Computed values

According to PBE0-D3(BJ)//ωB97X-D3(BJ), the gas-phase oxidative addition Rh(hfac)(CO) + SiH4 → RhH(SiH3)(hfac)(CO) (hfac: hexafluoroacetylacetonate) (remark: the same calculation in ωB97M-V missed its lab check on transition metals' reaction enthalpies) has an enthalpy change from reactants to products at 298 K of -170.6 kJ/mol.